Calculated properties

gallium nitride, calcium–vacancy complex (Ca_{Ga}–v_{N}), charge +1, spin 1/2, about Cs symmetry, nucleus: Ga with 3 N at 1.88 to 1.90 Å, with the most spin, mean of 2 alike; PBEsol on HSE06 geometries (remark: the isotropic part lacks core polarization); ⁶⁹Ga isotropic hyperfine coupling 136 MHz; ⁶⁹Ga anisotropic hyperfine parameter b (A∥ = a + 2b) 32.7 MHz
beta-gallium(III) oxide, chlorine–lithium complex (Cl_{O}–Li_{Ga}), charge +1, spin 1, on the Ga site with 4 O at a mean 1.84 Å and the O site with 3 Ga at a mean 1.91 Å, about Cs symmetry, nucleus: Ga with 4 O at 1.83 to 1.86 Å, 3.19 Å from the atom with the most spin, mean of 2 alike; DD-PBE0 on HSE06 geometries (remark: the isotropic part lacks core polarization); ⁶⁹Ga isotropic hyperfine coupling -10.2 MHz; ⁶⁹Ga anisotropic hyperfine parameter b (A∥ = a + 2b) 0.31 MHz